Calculated properties

formula  space group  system  method  remark  highest optical phonon frequency at Γ [cm-1]
La2PtCu  Amm2  -3.6% biaxial strain in the (100) plane, other dimensions held  DFT (r2SCAN)  without LO-TO splitting  150
LN-type zinc metatitanate  -  +3% biaxial strain in the (0001) plane, other dimensions held  DFT (r2SCAN)  without LO-TO splitting  739
Zr<sub>3</sub>B<sub>4</sub>  Immm, orthorhombic  -  DFT (r2SCAN)  without LO-TO splitting  689
TlAlSSe  Pm, monoclinic  -  rVV10  without LO-TO splitting  407
aluminum niobate  I-4m2, tetragonal  -  PET-OMat-S (machine-learned potential)  without LO-TO splitting  683
ordered Sc<sub>0.25</sub>Ga<sub>0.25</sub>Al<sub>0.5</sub>N  Pmm2, orthorhombic  -  GAM  without LO-TO splitting  681
NiAs-type AuSn  -  +0.5% uniaxial strain along [11-20]  hybrid DFT (HSE06)  doubtful: differences from other cells or methods may come from unequal k-meshes, smearings or other settings; without LO-TO splitting  158
AgCuMgSnTe<sub>4</sub>  I-4, tetragonal  -2% uniaxial strain along [001]  DFT (r2SCAN)  without LO-TO splitting  251
LuTaN<sub>2</sub>O  Ima2, orthorhombic  -  SevenNet-0 (machine-learned potential)  without LO-TO splitting  769
RbNaH2Cl4  I422  -  DFT-PBEsol  without LO-TO splitting  1007
ZrNbMoN3  P-3m1  -  SevenNet-l3i5 (machine-learned potential)  without LO-TO splitting  748
RhNi<sub>2</sub>AgAl<sub>4</sub>  P4/mmm, tetragonal  -  SevenNet-0 (machine-learned potential)  without LO-TO splitting  324